Simulation summary

Task: estimate the DFT (r2SCAN) result for CuAgAuZn2 [Cmcm].
Answer: DOS(E_F) 0.24 per eV per atom

Q: What does DFT (r2SCAN) give for delta′-LiAl3 [Pm-3m]?
A: The DOS(E_F) is 0.30 per eV per atom.

Task: estimate the DFT (r2SCAN) result for Mg2PtIn [P63/mmc].
Answer: DOS(E_F) 0.32 per eV per atom

Q: What does r2SCAN+rVV10 give for NaCdBi [P63mc]?
A: The DOS(E_F) is 0.014 per eV per atom.

Q: What does DFT (r2SCAN) give for Ni3Zn [Cmmm]?
A: The DOS(E_F) is 0.76 per eV per atom.

Q: What does DFT (r2SCAN) give for RaMgSi [P4/nmm]?
A: The DOS(E_F) is 0.089 per eV per atom.

Task: estimate the DFT (r2SCAN) result for Sc6SnGe2Te3 [C2/m].
Answer: DOS(E_F) 0.16 per eV per atom

Task: estimate the DFT (r2SCAN) result for Zr2AgGe2 [P4/mbm].
Answer: DOS(E_F) 0.30 per eV per atom

Task: estimate the DFT (r2SCAN) result for Ni2Zn5 [P4/mbm].
Answer: DOS(E_F) 0.37 per eV per atom

Q: What does DFT (r2SCAN) give for Mg5PdCu4 [P4/mmm]?
A: The DOS(E_F) is 0.31 per eV per atom.

Q: What does DFT (r2SCAN) give for La2Cu15Ag2 [R-3m]?
A: The DOS(E_F) is 0.53 per eV per atom.

Q: What does DFT (r2SCAN) give for ordered In0.75Al0.25 [P4/mmm]?
A: The DOS(E_F) is 0.42 per eV per atom.

Task: estimate the DFT (r2SCAN) result for Ti3NiPd3 [C2/m].
Answer: DOS(E_F) 0.78 per eV per atom

Q: What does DFT (r2SCAN) give for PtCuAuIn [I-4m2]?
A: The DOS(E_F) is 0.28 per eV per atom.

Q: What does DFT (r2SCAN) give for Mg3Ni2Al [Fd-3m]?
A: The DOS(E_F) is 0.43 per eV per atom.

Task: estimate the r2SCAN+rVV10 result for In2Zr3Te6 [C2/m].
Answer: DOS(E_F) 0.45 per eV per atom

Task: estimate the DFT (r2SCAN) result for YPt5 [Cmmm].
Answer: DOS(E_F) 0.96 per eV per atom

Q: What does r2SCAN+rVV10 give for LaTiSb2 [P4/nmm]?
A: The DOS(E_F) is 0.30 per eV per atom.

Task: estimate the DFT (r2SCAN) result for Sc3RhAl2 [P4/mmm].
Answer: DOS(E_F) 0.42 per eV per atom

Task: estimate the DFT (r2SCAN) result for MgIrGe [P4/nmm].
Answer: DOS(E_F) 0.41 per eV per atom

Task: estimate the DFT (r2SCAN) result for SrPd3Al2 [Cmcm].
Answer: DOS(E_F) 0.39 per eV per atom

Task: estimate the DFT (r2SCAN) result for Nb2MoSb [Ama2].
Answer: DOS(E_F) 0.49 per eV per atom

Task: estimate the r2SCAN+rVV10 result for Ag7Te5 [C2/m].
Answer: DOS(E_F) 0.43 per eV per atom

Task: estimate the DFT (r2SCAN) result for Ca6Au5As [Immm].
Answer: DOS(E_F) 0.41 per eV per atom